Relaxed structures from a DFT study of an ordered monolayer of the phosphonic acid C12H27O3P (R-PO(OH)2 → RPO3H* + ½ H2, R = dodecyl) on bare β-Mo2N(001); 3.69 molecules per nm², 2 per cell

They can include metastable forms, forms that only their symmetry keeps from distorting, and reference structures, such as a clean host or a free molecule. Many lattices were held, and may come from another functional. Learned potentials proposed many of the starting structures, and made any amorphous part.

A slab (24 C, 52 H, 24 Mo, 12 N, 6 O and 2 P atoms), relaxed in rev-vdW-DF2 with the first 18 atoms held:
120
Lattice="-3.0036 9.0108 0 -6.0072 0 0 0 0 42" pbc="T T F"
Mo -3.004 0 1
Mo -6.007 3.004 1
Mo -3.004 6.007 1
N -1.502 1.502 1.11
N -4.505 4.505 1.11
N -7.509 7.509 1.11
Mo 0 0 1.221
Mo -3.004 3.004 1.221
Mo -6.007 6.007 1.221
Mo -4.505 1.502 2.975
Mo -1.502 4.505 2.975
Mo -4.505 7.509 2.975
N -3.004 0 3.085
N -6.007 3.004 3.085
N -3.004 6.007 3.085
Mo -1.502 1.502 3.196
Mo -4.505 4.505 3.196
Mo -7.509 7.509 3.196
Mo -0.018 0.006 5.05
N -4.508 7.513 5.032
N -4.511 1.517 5.056
Mo -3.015 3.024 5.12
N -7.503 4.495 5.099
Mo -5.976 5.997 5.137
Mo -3.014 6 5.298
Mo -5.989 9.009 5.283
Mo -6.005 3.016 5.371
Mo -7.479 7.544 6.912
N -6.01 0.035 7.095
Mo -4.311 1.484 7.103
Mo -1.47 1.584 7.066
Mo -4.62 4.358 7.118
Mo -4.471 7.428 7.102
Mo -1.727 4.569 7.165
N -6.03 5.97 7.217
N -2.998 3.014 7.848
H -2.982 2.998 8.885
O -1.057 1.83 9.148
O -5.319 3.77 9.119
O -7.565 7.708 9.148
O -4.592 1.293 9.208
O -2.2 5.278 9.161
O -4.064 7.128 9.177
H -7.7 8.721 9.323
P -5.69 2.353 9.622
P -2.693 6.637 9.645
H -3.585 1.75 11.315
H -6.644 5.721 11.258
C -5.675 2.32 11.433
C -2.591 6.65 11.44
H -6.219 1.396 11.701
H -6.274 3.164 11.818
H -3.241 5.825 11.782
H -6.59 7.395 11.811
H -3.034 7.588 11.82
C -7.151 6.448 11.921
C -4.25 2.282 12.018
H -3.846 3.308 12.099
H -2.205 0.776 13.032
H -5.12 5.085 13.064
H -4.695 0.594 13.287
C -4.178 1.571 13.373
H -7.641 4.998 13.442
C -7.073 5.947 13.362
C -2.741 1.322 13.833
C -5.636 5.708 13.822
H -5.087 6.67 13.848
H -2.21 2.289 13.948
H -7.577 6.659 14.046
H -4.734 2.14 14.143
H -3.695 8.683 14.749
H -3.587 4.157 14.803
H -6.198 8.582 15.02
C -2.644 0.526 15.135
H -6.098 4.062 15.142
C -5.534 5.016 15.18
C -1.205 0.23 15.559
C -4.094 4.73 15.604
H -0.648 1.183 15.666
H -3.536 5.683 15.691
H -3.161 1.075 15.946
H -6.036 5.631 15.953
H -2.039 3.105 16.529
H -8.162 7.587 16.491
H -4.549 3.002 16.822
H -4.663 7.495 16.755
C -3.991 3.955 16.916
C -4.109 8.448 16.862
C -2.552 3.661 17.338
C -8.678 8.154 17.292
H -5.118 0.098 17.389
H -1.997 4.613 17.445
H -4.502 4.522 17.72
H -4.625 9.004 17.668
H -6.501 2.026 18.272
H -6.637 6.498 18.266
H -3.006 1.911 18.527
H -3.135 6.425 18.507
C -2.455 2.867 18.64
C -2.58 7.378 18.605
C -7.154 7.087 19.05
C -1.019 2.579 19.076
H -6.592 8.038 19.129
H -6.479 3.534 19.19
H -2.979 3.42 19.445
H -3.1 7.946 19.4
H -4.93 0.986 20.044
H -5.116 5.428 20.048
H -1.459 0.823 20.258
H -7.647 5.397 20.304
C -0.927 1.786 20.38
C -7.072 6.339 20.381
C -5.492 1.532 20.821
C -5.636 6.036 20.808
H -5.056 6.966 20.937
H -4.963 2.482 21.003
H -1.469 2.331 21.175
H -7.575 6.938 21.163
H -5.447 0.939 21.748
H -5.601 5.484 21.761

A slab (24 C, 52 H, 24 Mo, 12 N, 6 O and 2 P atoms), relaxed in rev-vdW-DF2 with the first 18 atoms held:
120
Lattice="-3.0036 9.0108 0 -6.0072 0 0 0 0 42" pbc="T T F"
Mo -3.004 0 1
Mo -6.007 3.004 1
Mo -3.004 6.007 1
N -1.502 1.502 1.11
N -4.505 4.505 1.11
N -7.509 7.509 1.11
Mo 0 0 1.221
Mo -3.004 3.004 1.221
Mo -6.007 6.007 1.221
Mo -4.505 1.502 2.975
Mo -1.502 4.505 2.975
Mo -4.505 7.509 2.975
N -3.004 0 3.085
N -6.007 3.004 3.085
N -3.004 6.007 3.085
Mo -1.502 1.502 3.196
Mo -4.505 4.505 3.196
Mo -7.509 7.509 3.196
N -4.501 1.499 5.046
N -7.502 4.498 5.043
N -4.518 7.515 5.062
Mo -0.009 0.005 5.151
Mo -2.998 2.994 5.156
Mo -6.009 6.012 5.154
Mo -2.999 0.003 5.333
Mo -6.048 2.975 5.319
Mo -2.995 6.013 5.295
Mo -4.539 4.492 6.948
Mo -1.509 1.497 7.027
Mo -7.472 7.523 6.952
Mo -4.549 1.527 7.123
Mo -1.587 4.579 7.103
Mo -4.39 7.441 7.123
N -3.011 2.997 7.248
N -8.988 8.996 7.243
N -6.014 6.027 7.266
O -1.421 1.478 9.193
O -4.812 1.684 9.236
O -4.431 4.584 9.162
O -3.661 7.004 9.199
O -1.949 5.018 9.264
P -3.316 5.606 9.694
H -5.13 4.125 9.766
P -6.153 1.811 9.948
H -7.054 3.91 10.016
O -6.273 3.389 10.422
H -7.757 8.273 10.885
H -3.101 3.349 11.267
H -3.875 0.678 11.451
C -6.039 0.895 11.51
C -3.404 5.52 11.489
H -0.929 0.253 11.562
C -4.762 0.054 11.656
H -4.308 6.067 11.805
H -2.542 6.104 11.851
C -3.363 4.08 12.057
H -6.106 1.626 12.333
H -4.375 3.797 12.4
H -6.501 6.707 12.546
H -7.359 4.176 12.818
H -5.536 8.102 13.05
H -2.263 1.791 13.082
C -7.672 8.461 13.059
C -2.365 3.951 13.206
C -6.467 7.544 13.273
H -8.6 7.897 13.284
H -4.63 0.27 13.803
C -2.353 2.571 13.861
H -2.582 4.718 13.973
H -5.306 5.173 14.266
H -3.325 2.388 14.362
H -6.26 2.624 14.365
H -4.285 6.551 14.716
C -6.405 6.99 14.696
H -1.073 0.264 14.785
C -1.218 2.424 14.874
H -7.355 6.467 14.924
C -5.239 6.038 14.956
H -6.347 7.836 15.408
C -1.151 1.058 15.553
H -1.316 3.211 15.647
H -5.039 1.125 15.982
H -4.093 3.715 16.015
H -2.099 0.868 16.094
H -3.077 5.1 16.447
C -5.195 5.536 16.4
C -5.987 0.943 16.528
H -2.832 7.793 16.495
H -6.149 5.024 16.636
C -4.031 4.59 16.691
H -5.139 6.406 17.083
C -2.901 8.607 17.244
H -6.061 1.752 17.281
H -6.783 8.656 17.645
H -2.877 2.286 17.76
H -3.843 8.432 17.8
C -3.985 4.106 18.14
H -1.865 3.678 18.176
C -7.727 8.513 18.209
H -7.634 6.35 18.258
C -2.816 3.166 18.43
H -4.936 3.591 18.382
H -3.93 4.98 18.817
H -4.776 0.341 18.93
C -7.66 7.193 18.976
H -5.527 7.203 19.319
H -1.602 0.874 19.519
H -2.584 7.066 19.564
H -6.619 2.29 19.948
C -2.756 2.69 19.882
C -6.455 7.096 19.913
H -6.391 4.919 20.017
H -3.697 2.163 20.13
C -1.565 1.773 20.157
H -2.714 3.57 20.55
H -6.469 7.951 20.613
C -6.414 5.786 20.697
H -1.539 1.439 21.206
H -7.304 5.682 21.34
H -5.525 5.725 21.345

A slab (24 C, 52 H, 24 Mo, 12 N, 6 O and 2 P atoms), relaxed in rev-vdW-DF2 with the first 18 atoms held:
120
Lattice="-3.0036 9.0108 0 -6.0072 0 0 0 0 42" pbc="T T F"
Mo -3.004 0 1
Mo -6.007 3.004 1
Mo -3.004 6.007 1
N -1.502 1.502 1.11
N -4.505 4.505 1.11
N -7.509 7.509 1.11
Mo 0 0 1.221
Mo -3.004 3.004 1.221
Mo -6.007 6.007 1.221
Mo -4.505 1.502 2.975
Mo -1.502 4.505 2.975
Mo -4.505 7.509 2.975
N -3.004 0 3.085
N -6.007 3.004 3.085
N -3.004 6.007 3.085
Mo -1.502 1.502 3.196
Mo -4.505 4.505 3.196
Mo -7.509 7.509 3.196
N -1.51 4.515 5.047
N -4.501 7.508 5.047
Mo -5.989 0.004 5.142
N -4.495 1.495 5.057
Mo -3.02 3.001 5.145
Mo -6.004 6.01 5.184
Mo -5.996 3.015 5.295
Mo -2.976 6.018 5.34
Mo -6.032 8.996 5.316
Mo -1.564 1.47 6.945
Mo -4.424 4.553 6.983
Mo -7.546 7.471 7.019
Mo -4.611 1.593 7.127
Mo -7.353 4.403 7.102
Mo -4.542 7.523 7.108
N -0.009 0.006 7.228
N -3.003 3.017 7.246
N -5.982 5.994 7.295
O -7.772 7.155 9.116
O -5.098 2.119 9.249
O -7.094 3.866 9.23
O -1.558 1.385 9.268
H -1.332 0.416 9.444
O -4.312 7.602 9.35
H -2.71 4.6 9.494
O -3.509 5.209 9.463
P -6.485 2.539 9.718
P -3.09 6.759 9.754
H -7.971 8.8 11.187
C -6.558 2.631 11.521
H -5.781 4.654 11.537
C -2.759 6.79 11.521
H -7.973 6.03 11.659
H -1.6 2.87 11.777
H -4.562 3.407 11.798
H -6.328 1.641 11.945
C -8.288 8.161 12.032
C -5.597 3.697 12.061
H -3.644 6.433 12.062
H -6.227 7.711 12.477
H -3.133 8.668 12.521
H -3.643 1.165 12.93
C -7.124 8.065 13.022
H -4.877 5.901 13.5
C -5.692 3.916 13.575
C -3.834 0.392 13.702
H -3.663 4.623 13.663
H -6.713 4.254 13.845
H -7.35 7.304 13.795
C -4.661 4.95 14.022
H -5.527 2.96 14.107
H -1.726 0.155 14.155
H -4.75 0.715 14.239
C -2.672 0.366 14.694
H -2.434 2.518 14.758
H -3.548 7.126 15.16
H -5.817 8.541 15.407
C -2.539 1.675 15.472
C -4.56 5.248 15.515
H -2.465 5.76 15.461
C -3.415 6.225 15.793
H -6.429 1.558 15.913
H -5.515 5.674 15.881
H -3.484 1.86 16.022
H -4.396 4.312 16.082
C -1.375 1.702 16.46
H -7.246 3.86 16.568
H -8.199 8.482 16.812
H -1.462 0.844 17.155
C -3.276 6.659 17.249
H -7.166 7.09 17.171
C -1.306 3.001 17.264
C -8.1 7.601 17.477
H -4.211 7.157 17.575
H -5.195 2.928 17.694
H -2.258 3.133 17.818
H -3.162 5.766 17.894
C -6.146 3.054 18.249
H -6.029 5.212 18.361
H -3.84 0.86 18.496
H -6.21 2.192 18.94
C -7.967 8.069 18.925
H -5.841 8.462 18.877
C -6.092 4.351 19.055
H -2.89 8.593 19.224
C -6.772 8.99 19.165
H -3.977 4.259 19.482
H -7.043 4.478 19.611
H -7.888 7.187 19.589
C -4.922 4.411 20.038
H -4.757 6.585 20.122
H -2.459 2.236 20.218
C -3.651 0.452 20.615
H -1.498 0.796 20.633
H -4.998 3.565 20.746
C -4.858 5.728 20.81
H -4.572 0.999 20.891
C -2.431 1.339 20.859
H -6.612 8.581 21.28
H -5.775 5.883 21.403
H -4.003 5.754 21.503
H -2.376 1.677 21.905

A slab (24 C, 52 H, 24 Mo, 12 N, 6 O and 2 P atoms), relaxed in rev-vdW-DF2 with the first 18 atoms held:
120
Lattice="-3.0036 9.0108 0 -6.0072 0 0 0 0 42" pbc="T T F"
Mo -3.004 0 1
Mo -6.007 3.004 1
Mo -3.004 6.007 1
N -1.502 1.502 1.11
N -4.505 4.505 1.11
N -7.509 7.509 1.11
Mo 0 0 1.221
Mo -3.004 3.004 1.221
Mo -6.007 6.007 1.221
Mo -4.505 1.502 2.975
Mo -1.502 4.505 2.975
Mo -4.505 7.509 2.975
N -3.004 0 3.085
N -6.007 3.004 3.085
N -3.004 6.007 3.085
Mo -1.502 1.502 3.196
Mo -4.505 4.505 3.196
Mo -7.509 7.509 3.196
N -4.511 1.499 5.018
N -7.506 4.509 5.084
N -4.501 7.514 5.051
Mo -3.015 9 5.126
Mo -3.017 2.989 5.18
Mo -5.981 6.031 5.201
Mo -6.009 2.995 5.333
Mo -3.016 6.02 5.321
Mo -6.001 9.007 5.33
Mo -1.419 1.548 7.045
Mo -4.58 4.443 7.039
Mo -7.507 7.545 7.039
Mo -4.422 1.51 7.057
Mo -1.575 4.544 7.064
Mo -4.562 7.477 7.147
N -3.007 9.007 7.207
N -2.986 3.022 7.311
N -6.048 5.975 7.321
O -5.285 3.853 9.104
O -4.734 7.632 9.25
O -7.318 7.883 9.235
O -4.54 1.438 9.271
O -1.064 1.934 9.252
H -4.639 0.409 9.402
P -5.724 2.49 9.683
H -5.833 5.208 9.903
P -6.047 7.427 10.009
O -6.203 5.929 10.508
H -3.048 0.439 11.177
H -4.061 4.232 11.183
C -5.543 2.68 11.47
H -3.365 2.652 11.522
C -6.022 8.4 11.521
H -6.377 3.322 11.807
C -4.188 3.332 11.809
H -3.884 8.263 11.817
H -5.665 1.694 11.952
H -6.964 8.199 12.065
C -4.804 8.2 12.428
H -2.741 5.404 12.822
H -4.821 7.189 12.875
H -1.828 1.255 13.033
C -4.049 3.742 13.274
H -1.89 3.922 13.271
C -1.777 0.261 13.52
C -2.77 4.545 13.522
H -4.924 4.359 13.559
H -5.639 0.187 13.826
H -4.067 2.85 13.931
H -2.698 0.182 14.132
C -0.557 0.228 14.438
H -7.417 6.78 14.51
H -6.508 2.366 14.722
H -6.492 5.329 14.927
C -2.633 5.049 14.958
H -3.566 8.312 15.045
H -3.535 5.636 15.224
C -7.398 5.909 15.195
C -0.5 1.453 15.35
H -4.37 1.378 15.688
H -2.616 4.186 15.652
H -1.43 1.503 15.952
H -6.098 8.165 16.244
C -5.299 1.493 16.283
H -5.196 3.65 16.387
C -7.281 6.394 16.639
H -5.141 6.727 16.639
H -8.2 6.95 16.911
C -6.064 7.279 16.908
H -5.33 0.628 16.973
C -5.222 2.791 17.087
H -7.247 5.515 17.314
H -3.088 2.731 17.434
H -6.153 2.91 17.676
H -1.785 0.503 18.017
C -4.017 2.869 18.022
H -3.888 5.027 18.062
C -5.974 7.735 18.364
H -3.837 8.071 18.402
H -6.9 8.282 18.631
H -4.052 2.027 18.74
C -4.764 8.618 18.667
C -3.937 4.19 18.787
H -5.946 6.845 19.021
H -1.811 4.091 19.177
H -4.875 4.337 19.359
C -2.747 4.275 19.741
H -2.55 6.425 19.706
H -6.439 1.807 19.815
C -1.685 0.048 20.13
H -5.532 0.331 20.227
H -2.6 0.617 20.383
C -0.45 0.895 20.435
H -2.815 3.461 20.489
C -2.641 5.621 20.46
H -4.696 8.163 20.778
H -6.517 5.497 20.912
H -3.584 5.816 21.004
C -7.471 5.69 21.432
H -0.42 1.207 21.491
H -7.395 6.68 21.909
H -7.571 4.937 22.23
